{"formula": "methylated amorphous SiO2 as a model for SiOCH, with 2.8 Si–CH3 nm⁻² and 1.4 OH nm⁻²", "case": "reaction O-H* + BuCCH → O-(BuCCH·H)* (BuCCH = 1-hexyne), 1.45 nm² surface unit cell, gas-phase pressure of 10 Pa", "xc": "transition-state theory on rev-vdW-DF2//r2SCAN+rVV10", "remark": "this method missed its lab check on sticking probabilities; one patch of a glass that a learned potential made; the slab may have a lower form", "log₁₀ of the net reaction rate per surface site (s⁻¹) at 150 °C, side reactions ignored": -14.6, "log₁₀ of the net reaction rate per surface site (s⁻¹) at 250 °C, side reactions ignored": -12.0, "log₁₀ of the net reaction rate per surface site (s⁻¹) at 350 °C, side reactions ignored": -10.2, "log₁₀ of the net reaction rate per surface site (s⁻¹) at 450 °C, side reactions ignored": -8.9}
{"formula": "low-density amorphous InGaZnO4 (4.75 g/cm³)", "case": "24 Zn atoms, defect-free, melt-quenched sample 6", "xc": "DFT (r2SCAN)", "remark": "such values missed their lab check; a learned potential made the glass", "⁶⁷Zn C_Q magnitude averaged over all sites [MHz]": 27.6, "mean absolute ⁶⁷Zn quadrupolar coupling constant C_Q over the 4 sites coordinated by 3 O atoms [MHz]": 49.4, "mean absolute ⁶⁷Zn quadrupolar coupling constant C_Q over the 18 sites coordinated by 4 O atoms [MHz]": 23.6}
{"formula": "the reaction dmbd* → CH3C(CH)C(CH2)CH3* + H* on Ru(0001)", "case": "dmbd: 2,3-dimethylbutadiene", "xc": "r2SCAN+rVV10//rev-vdW-DF2", "remark": "not checked against measurements", "reaction energy E_rxn, non-interacting separate adsorbates [eV]": -0.47}